1. rhombohedral perovskite LaAlO3, oxygen divacancy (V_O–V_O), charge +2, atom: Al with 4 O at 1.83 to 1.91 Å, 1.9 Å from the defect: HSE06 ΔSCF on r2SCAN geometries (remark: such values missed their lab check, which had only other elements) ΔBE(Al 2p) vs. defect-free bulk -0.57 eV
2. Al0.25Ga0.75N with Si3N4 films on its polar faces, Al atom (bonded to 1 H at 1.76 Å and 4 N at 1.94 to 1.99 Å; bonded to the added H; 4.0 Å into the Al0.25Ga0.75N from the interface at the N face (000-1) of Al0.25Ga0.75N) at interstitial H (charge -1; 4.6 Å into the Al0.25Ga0.75N from the interface at the N face (000-1) of Al0.25Ga0.75N) in a stack: r2SCAN ΔSCF on HSE06 geometries (remark: atoms' shifts narrowly missed their lab check; one small model of the interface; the frozen core made Al's shifts 12% off in test molecules) Al 2p BE shift (reference: mean line position inside defect-free Al0.25Ga0.75N) -0.48 eV